Simulation summary

HSE run on SnNiCl₆ (R-3, #148) finished: calculated energy band gap = 3.23 eV
HSE run on NiB₂O₄ (C2/c, #15), two-up, two-down spin sequence finished: calculated energy band gap = 5.22 eV
GGA-PBEsol run on Co2PtPd (P4/nmm) finished: calculated energy band gap = 0.00 eV
LC-ωPBE run on Al₂O₃ (P6₃/mmc, #194) finished: calculated energy band gap = 11.95 eV; vs experimental value: Al2O3 (phase not stated): band gap 9.2 eV
SG4 run on SnTi₂PbO₆ (Fm-3m, #225), P = 8 GPa finished: calculated energy band gap = 1.09 eV
HSE12s run on Ni₆Sc₂B (Fm-3m, #225), under uniaxial strain of +2.4% in the [110] direction finished: calculated energy band gap = 0.00 eV
LDA run on Ag₂Co₅Ir (Amm2, #38) finished: calculated energy band gap = 0.00 eV
HSE12s run on ZrCdO₃ (R-3, #148) finished: calculated energy band gap = 5.05 eV
SCAN0 run on PbSrGe₂O₆ (Fm-3m, #225) finished: calculated energy band gap = 2.36 eV
LDA run on RuGe₂ (I4/mcm, #140) finished: calculated energy band gap = 0.00 eV
rMS-RPBEl run on La2Pd3CuAl4 (P-4m2) finished: calculated energy band gap = 0.00 eV
v2-sregTM run on Mn5Ir4 (I4/mmm), at 6 GPa (remark: not the ground state) finished: calculated energy band gap = 0.00 eV
GGA-PBEsol run on AlSc₃Zn₂O₈ (R-3m, #166) finished: calculated energy band gap = 3.20 eV
r2SCAN+rVV10 run on SnO (I4/m), +2.4% biaxial strain in the (100) plane finished: calculated energy band gap = 1.36 eV; vs experimental value: unstrained SnO (P4/nmm): band gap 0.7 eV (indirect, approximate)
LDA run on RhFe₇Mn₄Si₄ (P-43m, #215) finished: calculated energy band gap = 0.00 eV
LDA run on AgMnBi (P4/nmm) finished: calculated energy band gap = 0.00 eV
r2SCAN0 run on CaBa₂Se₃ (P-3m1, #164), lattice parameters set to Ba₂CaS₃ values finished: calculated energy band gap = 3.41 eV
HISS run on Fe₂CuSe₄ (C2/m, #12) (remark: doubtful: it relaxed to a cell whose proportions differ from the given one's by over 8%) finished: calculated energy band gap = 0.00 eV
HSE run on Ga8P7Sb (I-42m), on the lattice of Ga8As7Sb finished: calculated energy band gap = 1.40 eV
HSE run on Ta₃HfC₃Si (R3m, #160) finished: calculated energy band gap = 0.00 eV
r²SCAN run on SrSnO3 (Imma), +2% biaxial strain in the (100) plane, other dimensions held finished: calculated energy band gap = 2.05 eV; vs experimental value: unstrained SrSnO3 (perovskite, Pnma): optical gap 4.06 eV
r2SCAN+D3(BJ) run on In3Al2BP6 (P3m1), at 1.5 GPa (remark: doubtful: the gap is so narrow that the bands may be crossed or inverted) finished: calculated energy band gap = 0.11 eV
HSE run on Cs₂GeCl₂At₂ (I4/mmm, #139) finished: calculated energy band gap = 2.26 eV
r²SCAN run on MgHg2ZnSe4 (R3m) finished: calculated energy band gap = 0.43 eV
TPSSh run on CdAg₂GeTe₃S (P1, #1), P1 ordering, 67% unlike pairs finished: calculated energy band gap = 0.94 eV
r2SCAN0 run on Ag₄CaBa₃Se₂Te₂F₄ (I4mm, #107), +0.8% (001) biaxial strain finished: calculated energy band gap = 2.87 eV
HSE06+D3(BJ) run on C₈H₁₂O₄ (P-1, #2), P = 2 GPa finished: calculated energy band gap = 4.98 eV
r2SCAN+D3(BJ)-ATM run on C₈H₈O₂Te₂ (P-1, #2), +1% (001) biaxial strain finished: calculated energy band gap = 0.41 eV
rVV10 run on C₁₆H₄F₆P₂Se₂ (P-1, #2) (remark: doubtful: the cell isn't fully relaxed) finished: calculated energy band gap = 1.29 eV
HSE12s run on OsNa₂Cl₆ (R-3, #148), ε_biax = -1.5% in the (0001) plane, all other strains zero (remark: doubtful) finished: calculated energy band gap = 1.77 eV
HSE06+D3(BJ) run on C6H5ClN2O2 (Pc), at 2 GPa finished: calculated energy band gap = 1.98 eV
DD-r2SCANH run on RuO₄ (C2/c, #15), +2% (001) biaxial strain finished: calculated energy band gap = 4.79 eV